wurtzite GaN (P63mc), interstitial Fe, charge +1, spin 3/2, about C3v symmetry, nucleus: Ga with 4 N at 1.94 to 1.97 Å, 4.06 Å from the atom with the most spin, mean of 3 alike
functional: r²SCAN on HSE06 geometries
remark: the isotropic part lacks core polarization; in a test radical the isotropic part was over 25% off the all-electron value
isotropic ⁶⁹Ga hyperfine coupling a: 11.9 MHz
axial ⁶⁹Ga hyperfine coupling b (A∥ = a + 2b): 0.95 MHz